First-principles data

When a single Mo adatom on Ru(0001) with Cu in a quarter of its top layer is calculated with transition-state theory on RPBE with r2SCAN+rVV10's prefactor (remark: not checked against measurements; the added element's arrangement is assumed), the rate per path of hopping in the easiest direction (25 °C) is 1.9e-10 s⁻¹, the rate per path of hopping in the easiest direction (100 °C) is 5.6e-06 s⁻¹, the rate per path of hopping in the easiest direction (250 °C) is 0.69 s⁻¹ and the rate per path of hopping in the easiest direction (400 °C) is 460 s⁻¹.
We ran r2SCAN on r2SCAN+rVV10 geometries on a C atom (in C2H6N; bonded to 3 H and N; one of 2 alike) of the adsorbed product of the step Ti(NMe2)4 → Ti(NMe2)3* + NMe2* on bare Cu(111) (coverage 1.14 per nm²) (remark: the product may have lower forms) and found that its Bader charge of C (ground state) is 0.36 e, its Bader charge of C (with the core hole, counting its charge) is -0.75 e and its adsorbate's gain of Bader electrons with the core hole (which overstates the charge transfer) is 0.57.
We ran RPBE ΔSCF on r2SCAN+rVV10 geometries on a surface Al atom (bonded to 6 Ni and 2 Al, and to Ga of the adsorbate; 0.2 Å above the adsorbate-free surface's top heavy atom) beside intact adsorbed GaEt3 on clean (110) surface of NiAl (θ = 1.08 nm⁻²) (remark: its lab check passed, but had no case like this; at best metastable, as a reacted form is lower) and found that its core-level Al 2p3/2 binding-energy shift (relative to the substrate's own line) is 0.38 eV.
When pseudomorphic Os on Ir(100) is calculated with r2SCAN+rVV10, the biaxial misfit strain (positive if stretched) (against fcc (100) at the same volume per atom) is 0.4 %.
When the reaction Si(GeH3)(OH)2-GeH3 + HF + CH3COOH (aq, Si-Ge cleavage, SiGe cluster model) (associative reaction path, 1 M etchant as a preformed complex, 3 added explicit waters) is calculated with r2SCAN-D4/SMD//B3LYP-D4 (remark: this method missed its lab check; the change with temperature is unreliable; ωB97M-V's barriers for Ge and SiGe are far above those from measured etch rates), the log10 of the Eyring rate per bond in s⁻¹ (80 °C, 1 mol/L of preassociated etchant) is 4.1.
When gaseous SiH(NMe2) (name: (dimethylamido)hydridosilicon) is calculated with ωB97M-V without VV10//ωB97X-D3(BJ), the dipole moment is 2.07 D.
When the gas-phase reaction MoF5(NiPr2) → MoF5 + NiPr2 is calculated with a collision-limit estimate on CCSD(T)//PBE0-D3(BJ) (remark: not checked against measurements), the log10 of an upper bound on the high-pressure rate constant in s⁻¹ (200 °C) is -3.3, the log10 of an upper bound on the high-pressure rate constant in s⁻¹ (300 °C) is 0.9 and the log10 of an upper bound on the high-pressure rate constant in s⁻¹ (400 °C) is 3.8.
When the reaction O(surface) + 2 HBr(g) → 2 Br(surface) + H2O(g) on initially bare monoclinic HfO2(-111), after replacing 0.8 O per nm² by 2 Br each (1.31 nm² cell) is calculated with RPBE//r2SCAN+rVV10 (remark: not checked against measurements), the mean reaction energy (from zero up to this coverage) is -1.32 eV.
When a Ga atom (neighbours O at 1.86, 1.86 and 1.87 Å; H at 1.54 Å; nearest metal Zn at 2.85 Å; 1.54 Å from the defect) at an O vacancy holding one H (charge -1; as H on metal; the missing O was bonded to 2 Ga and 1 Zn; nearest metals Ga at 1.6 Å, Zn at 1.7 Å, Ga at 2.1 Å, Ga at 3.1 Å and Zn at 3.5 Å) in InGaZnO4 (amorphous, quench rate = 3 K/ps) is calculated with r²SCAN (remark: such values missed their lab check; a learned potential made the glass; it may ionize in a larger cell; metals trap two of the electrons, and in HSE06 such forms are almost never as stable as charge +1), the quadrupole coupling C_Q of ⁷¹Ga is -22.2 MHz and the field-gradient asymmetry η is 0.53.
When gaseous [Al(SMe)3]2 is calculated with PBE0-D3(BJ), the dipole moment is 0.01 D, the HOMO energy is -6.77 eV, the computed HOMO-LUMO gap is 5.69 eV, the zero-point energy is 628.5 kJ/mol, the standard entropy at 298 K is 706 J/(mol K) and the harmonic wavenumber of the strongest infrared band is 455 cm-1.
We ran LAK on D022 VNi3 (I4/mmm) (crystal structure from r2SCAN) and found that its ballistic conductance per area (across the (001) plane) is 0.628 ×10¹⁵ S/m², its ballistic conductance per area (across the (100) plane) is 0.560 ×10¹⁵ S/m², its ballistic conductance per area (across the (110) plane) is 0.597 ×10¹⁵ S/m², its ballistic conductance per area (across the (101) plane) is 0.582 ×10¹⁵ S/m² and its ballistic conductance per area (across the (111) plane) is 0.608 ×10¹⁵ S/m².
When the etch step (*O)2SiF2 + CHF3(g) → (*O)SiF3 + *OCHF2 (CHF3 breaking the Si-O back bond) on low-quartz SiO2 (0001) surface capped with F at 9.7 atoms per nm² (simulation box with 1.44 nm² in-plane area) is calculated with RPBE//r2SCAN+rVV10 (remark: r2SCAN+rVV10 missed its lab check on barriers), the activation barrier (from the adsorbed state) is 3.58 eV, the transition-state energy (relative to the separated reactants) is 3.69 eV, the reverse barrier is 1.29 eV and the overall barrier (largest rise from any state to a later one) is 3.69 eV.
When an O atom (bonded to 4 In; 3.28 Å from the defect) at an O vacancy (charge 0; the missing O was bonded to 4 In; nearest metals In at 1.5 Å, In at 2.1 Å, In at 2.2 Å, In at 2.6 Å and Zn at 3.7 Å) in amorphous In-Ga-Zn oxide (In:Ga:Zn = 5:1:6) is calculated with HSE06 on r2SCAN geometries (remark: such values missed their lab check; a learned potential made the glass), the quadrupole coupling C_Q of ¹⁷O is 1.72 MHz.
When CH3Br(ads) on TiSi(210) (Si-term., b < c < a) is calculated with RPBE//rev-vdW-DF2 (remark: the same calculation in rev-vdW-DF2 missed its lab check), the adsorption energy (negative if bound) is -0.22 eV and the formation energy (against CH4(g), HBr(g) and H2(g)) is 0.62 eV.
When the bcc Mo(110) / MnP-type NiSi(010) junction (layers listed bottom to top, 12:3 commensurate supercell, up to 1% strain, close-packed directions misaligned by 22° between successive crystals) is calculated with r2SCAN + Landauer transport (remark: this method missed its lab check on sharp joins of pure metals; an idealized interface), the specific resistance is 1.94 fΩ m², the mean electron reflection probability (incident from the lower Mo) is 73.4 %, the mean electron reflection probability (incident from the upper NiSi) is 44.8 % and the Landauer conductance per area is 0.3043 ×10¹⁵ S/m².
We ran r2SCAN on HSE06 geometries on Mn on Si's site in diamond cubic Si (Fd-3m) (charge -2, spin 5/2, about Td symmetry, nucleus: Si with 4 Si at 2.35 to 2.36 Å, 7.71 Å from the atom with the most spin, mean of 12 alike) (remark: the isotropic part lacks core polarization) and found that its isotropic ²⁹Si hyperfine coupling a is -0.90 MHz and its axial ²⁹Si hyperfine coupling b (A∥ = a + 2b) is -0.15 MHz.